1. Mo at the Σ3(112)[1-10] symmetric tilt GB in fcc Cu, sitting substitutionally on Cu positions, solute excess counted as 3.19 solute atoms per nm²: DFT-r2SCAN d_min(Mo-Cu) 2.53 Å, molybdenum solute charge by Bader partitioning 0.56 e, grain boundary expansion relative to the clean boundary, measured along the boundary normal 0.09 Å